Simulation summary

crystal & symmetry & system & theory & remark & result \\
\hline
Zn$_2$Ga$_2$S$_5$ & P-3m1, No. 164 & - & rVV10 & - & softest optical mode frequency at q = 0 (negative if unstable) -110.0 cm^-1 \\
Ba$_4$Cu & Pm-3m, No. 221 & same cell size and shape as Ba$_4$Pt & DFT-PBEsol & doubtful & total EPC strength λ 0.328; electron mean free path (EMFP) at room temperature 4.044 nm \\